DFT results

Within transition-state theory on optB88-vdW//r²SCAN+rVV10, the reaction N-H* + MoCl5 → N-MoCl4* + HCl on TiN(111) fully covered by NH groups sitting where the next N atoms would be (cell footprint 0.93 nm², gas pressure set to 10 Pa) (remark: r2SCAN+rVV10 missed its lab check on sticking probabilities; a lower path may exist) is found to have a log10 of the backward rate constant (s⁻¹) at 250 °C of 11.3 and a log10 of the probability of reaction per gas-surface collision at 250 °C of -0.2.

The reaction Ta(NMe2)5 → Ta(NMe2)4* + NMe2* (Ta(NMe2)5 = pentakis(dimethylamido)tantalum) at a full inhibitor layer of aniline (bound by aniline → C6H6N* + ½ H2; 2.0 per nm²), less one molecule per cell, on clean tungsten (110) surface (cell footprint 1.48 nm², gas pressure set to 10 Pa) was studied in transition-state theory on optB88-vdW//r²SCAN+rVV10 (remark: not checked against measurements; a lower path may exist; a product has no bond to the surface, and might desorb; with estimated vibrations), where its log10 of the backward rate constant (s⁻¹) at 250 °C equals 3.7.